| formula | symmetry | case | method | remark | result |
|---|---|---|---|---|---|
| the reaction (Cp)* → cyclo[CCHCHCHCH]* + H* on Cu(111) | - | - | harmonic transition-state theory on rev-vdW-DF2 | this method missed its lab check on barriers | log10 k_fwd (s⁻¹) at 200 °C -5.2; log10 k_fwd (s⁻¹) at 300 °C -2.1; log10 k_fwd (s⁻¹) at 400 °C 0.2; common logarithm of the rate constant of the back reaction in s⁻¹ per site, at 300 °C and unit coverages 7.4 |
| amorphous Ga-Zn oxide (Ga:Zn = 5:1) | - | O atom (bonded to 2 Ga and 1 Zn at 1.89 to 1.94 Å), defect-free, quenched sample 6 | LAK on r²SCAN geometries | such values missed their lab check; a learned potential made the glass | ¹⁷O quadrupolar coupling constant C_Q 4.59 MHz |
| Si | - | pair made of a substitutional Ge impurity and interstitial Fe, net spin moment: 3 μB for charge +1, 2 μB for charge 0 | r2SCAN meta-GGA | the pair isn't bound at some charges; such values missed their lab check | full width at half maximum of the emission band at 0 K for electron capture at charge +1 0.10 eV |
| 3C-SiC (F-43m) with Mg on 1.56% of the Si sites (7.6×10²⁰ cm⁻³) | - | periodic array of neutral dopants, at the undoped r2SCAN lattice, no spin-orbit coupling | r2SCAN meta-GGA | not checked against measurements; a negative gap means that bands overlap | theoretical HOMO–LUMO gap of the doped supercell over the sampled k-points -0.129 eV |
| layered hexagonal Zn0.67Mg0.33O, held flat, with Ga substituted on 4.17% of cation sites and 2.08% of cation sites left vacant for charge compensation | - | fully relaxed, single Zn29Mg16Ga2O48 SQS | r²SCAN+rVV10 | - | effective coordination number of oxygen 4.6; mean bond length of oxygen atoms 2.025 angstrom |
| Mo(PF3)4* → Mo(PF3)3* + PF3* on the Mo/N-terminated β-Mo2N(001) surface | - | - | RPBE//rev-vdW-DF2 | - | activation energy from the adsorbed reactant 0.28 eV |
| amorphous TiSi2O6 | - | one He atom, at one cell's bottleneck, in a ring of 3 Ti, 3 Si and 6 O atoms, centred 2.26 Å from the nearest atom of the undisturbed glass, closest contact He to O 2.40 Å | r²SCAN+rVV10 | a learned potential made the glass | jump length across the barrier 5.1 angstrom; maximum net host-atom displacement Δr_max for the jump 0.1 angstrom; activation energy for that single hop out of the shallower well (coarser computational settings) 0.22 eV; single-hop migration barrier from the deeper site (coarser settings) 0.29 eV |
| HfF4(100) | - | reaction Hf* + 4 F* + 4 NH3(g) → Hf vacancy + Hf(NH2)4(g) + 4 HF(g) at a top Hf atom (originally bonded to 6 F), simulation cell with a 1.52 nm² cross-section parallel to the surface | HSE06-D3(BJ)//r²SCAN+rVV10 | r2SCAN+rVV10 missed its lab check on which materials etch | total reaction energy per atom removed 7.96 eV |
| thermal (non-plasma) ALD of MoSi2 on the Mo/Si-terminated tetragonal MoSi2(110) surface, MoO2Br2 first, then SiCl4, then H2 | - | doses: 10 Pa for 2 s then 100 Pa for 10 s then 100 Pa for 10 s, with 5 s purges | a mean-field microkinetic model on optB88-vdW//rev-vdW-DF2 (worse than guessing on published processes) | this model missed its lab check; no growth of MoSi2, with solid SiO2 favoured; that may be false, as this functional puts deposition too far uphill | net growth per cycle (GPC) of Mo at 100 °C 0.00 atoms/nm²; net growth per cycle (GPC) of Si at 100 °C 0.00 atoms/nm² |
| a free-standing (111) film of 10 cation layers cut from polar orthorhombic (Pca21) HfO2 | - | polar axis c, bare | r²SCAN+rVV10 | not checked against measurements | average M–O_2c bond length on the negative polar face 1.98 angstrom; average partial charge (Bader) of O with cation coordination number 2 at the negative polar surface -1.25 e; average M–O_3c bond length on the negative polar face 2.13 angstrom; average partial charge (Bader) of O with cation coordination number 3 at the negative polar surface -1.33 e; average M–O_4c bond length on the negative polar face 2.19 angstrom; average partial charge (Bader) of O with cation coordination number 4 at the negative polar surface -1.33 e |
| pristine TiN(100) | - | C atom (bonded to 3 H and C) of intact adsorbed HNEtMe, adsorbate coverage of 0.86 per nm² | PBEsol ΔSCF on r²SCAN+rVV10 geometries | its lab check passed, but had no case like this; the hole is probably overscreened in this small cell | C 1s core-level binding energy (CLBE, Fermi-level reference, aligned to one measured peak) 286.24 eV |
| H-covered Ge(111) with one adatom bound to each topmost Ge | - | etch step (*Ge)GeF3 + HF(g) + HF(g) → *GeH + GeF4(g) + HF(g) (HF breaking the last Ge-Ge back bond, with a second HF as the proton's relay; once the site has reacted with 2 HF), computational cell spanning 1.25 nm² in the surface plane | r²SCAN+rVV10 | not checked against measurements; may include the relief of strain in an etched pit; other bonds change too | reaction energy before product desorption (relative to isolated reactants) 0.81 eV |
| reaction Al(C2H5)2(Cp)* → Al(C2H5)2* + (Cp)* on Al-terminated Ni2Al3(10-11) | - | - | harmonic transition-state theory on RPBE//rev-vdW-DF2 | the barrier may be too low, as DFT didn't follow the whole path | common logarithm of the rate constant of the back reaction in s⁻¹ per site, at 300 °C and unit coverages 3.3; reactive sticking coefficient at 300 °C (log10) -6.2 |
| F loss from Ta(NH)F5* to give Ta(NH)F4* and F* on the N-terminated (10-11) facet of epsilon-TaN | - | - | harmonic transition-state theory on rev-vdW-DF2 | this method missed its lab check on barriers | log10 k_fwd (s⁻¹) at 200 °C 12.1; log10 k_fwd (s⁻¹) at 300 °C 12.3; log10 k_fwd (s⁻¹) at 400 °C 12.3; common logarithm of the rate constant of the back reaction in s⁻¹ per site, at 300 °C and unit coverages 1.0 |
| otherwise H-covered 2×1 surface of diamond(001) | - | reaction B(CH3)3(g) → B(CH3)2* + CH3* (dissociative adsorption) at the two atoms of one dimer (bare C and bare C), cell cross-section 1.01 nm² parallel to the surface | RPBE//r²SCAN+rVV10 | not checked against measurements | E_ads of the unreacted molecule (negative = bound) 0.27 eV; ΔE_rxn from the separated reactants to the product -0.65 eV |
| RuH2(PF3)2* on Al/Ru-terminated RuAl(110) | - | - | RPBE//rev-vdW-DF2 | the same calculation in rev-vdW-DF2 missed its lab check; a bond is so stretched that an adsorbate may be little more than its pieces; a ligand is bound by another atom than usual | ΔE_f [Ru(s), HF(g), PH3(g), H2(g) reference] -3.57 eV |
| wurtzite GaN | P63mc | As on N's site next to Ca on Ga's site, charge +3, atom: As with 2 N at 1.89 to 2.18 Å, 1 Ga at 2.39 Å and 1 Ca at 2.62 Å, part of the defect | r2SCAN meta-GGA | - | ground-state Bader charge of As 0.30 e |
| HfSiO4 | I41/amd | Mn on Hf's site, net spin 4 μB at charge +1 and 3 μB at charge 0 | r²SCAN + one-dimensional multiphonon theory with HSE06 coupling | the spin is unsure; from an extrapolated curve; other routes probably dominate; such values missed their lab check badly, and real capture can be far faster | σ_p (direct multiphonon, 300 K, q = 0) 3.2e-19 cm² |
| rearranged form of bare β-Si3N4(0001) | - | one impact of a neutral 25 eV Ar atom, incident along the normal, aimed at a point 0.1 Å from the highest Si atom, on a line that passes 0.10 Å from Si 0.6 Å below the top and 1.66 Å from N at the top, slab at 0 K | r²SCAN molecular dynamics | not checked against measurements; one trajectory, not a mean | substrate broken-bond count (final state) 0.00 |
| amorphous ternary oxide containing indium and zinc in a mole ratio of 1 to 1 | - | O atom (bonded to 2 In and 2 Zn; 3.59 Å from the defect) at interstitial H (charge +1; as a hydroxyl; nearest metals Zn at 2.5 Å, In at 2.6 Å, In at 2.6 Å, In at 2.7 Å and In at 3.1 Å) | LAK on r²SCAN geometries | such values missed their lab check; a learned potential made the glass; includes a lasting rearrangement of the glass | ¹⁷O quadrupolar coupling constant C_Q 2.83 MHz |
| metathesis reaction SiHI2CH3 + Al(CH3)3 → SiI2(CH3)2 + AlH(CH3)2 in the gas phase | - | - | ωB97X-D3(BJ) | - | Si–H interatomic distance for the bond that reacts in the first reactant 1.48 angstrom; Mayer bond order of the reacting Si-H bond in the first reactant 0.94; atomic charge of Si in the first reactant from Hirshfeld population analysis 0.27 e; separation between the Al and C atoms of the second reactant's reacting bond 1.96 angstrom; Mayer bond order of the second reactant's reacting aluminum–carbon bond 1.05; Hirshfeld (stockholder) charge of aluminum in the second reactant 0.59 e |
| amorphous silicon oxycarbide with 9% C and no H (modelled as Si42C10O64) | - | reaction Si-O + HBr → Si-Br + H-O of one molecule with one Si-O bond, at one 1.68 Å bond picked for a low transition state, with the attacked Si bonded to 3 O and 1 C, and the leaving O to 2 Si at an angle of 125° to the bond, in the product | r²SCAN+rVV10 | the glass is a bond-switching model | QTAIM charge of the attacked Si center 2.96 e; partial charge (Bader) on the leaving O -1.47 e; net atomic charge of the molecule's Br from Bader analysis -0.65 e; Bader charge on the transferred H atom 0.64 e |
| hydroxylated α-quartz SiO2(0001) (9.7 geminal silanols/nm²) | - | etch step (*O)2SiF2 + HCl(g) + NH3(g) → (*O)SiClF2 + *OH + NH3(g) (HCl breaking the Si-O back bond, with NH3 as the proton's relay), computational cell spanning 1.44 nm² in the surface plane | HSE06-D3(BJ)//r²SCAN+rVV10 with a ωB97M-V cluster correction | r2SCAN+rVV10 missed its lab check on barriers; a higher saddle may lie on the way; a proton is already shared or passed in the adsorbed state; the saddle covers only a later part of the step | reaction barrier measured from the adsorbed initial state 1.84 eV |
| amorphous ternary oxide containing indium and zinc in a mole ratio of 1 to 5 | - | O atom (bonded to 1 In and 3 Zn; 3.89 Å from the defect) at interstitial H (charge +1; as a hydroxyl; nearest metals Zn at 2.4 Å, Zn at 2.4 Å, Zn at 2.5 Å, Zn at 2.8 Å and Zn at 2.8 Å) | LAK on r²SCAN geometries | such values missed their lab check; a learned potential made the glass | ¹⁷O quadrupolar coupling constant C_Q 3.19 MHz |